First-principles data

Tl4As2S5 [Cm, No. 8], wavelength: 2090 by crystal optics for second-harmonic generation (r²SCAN+rVV10's bands, shifted to HSE06's gap) => walk-off angle along the optimal phase-matching direction at 2090 nm 5.2 °, birefringence (λ = 2090 nm) 0.250, shortest phase-matched second-harmonic wavelength 860 nm